Q: What does r2SCAN+rVV10 with HSE06 band edges give for trigonal SiO2(10-10)/α-CaF2(110)?
A: The valence offset (film less substrate) is 2.23 eV and the conduction offset (film less substrate) is 0.606 eV.

Task: estimate the r2SCAN+rVV10 with HSE06 band edges result for tetragonal Sr3Ti2O7(001)/cubic InP(100).
Answer: valence offset (film less substrate) -2.26 eV and conduction offset (film less substrate) -0.191 eV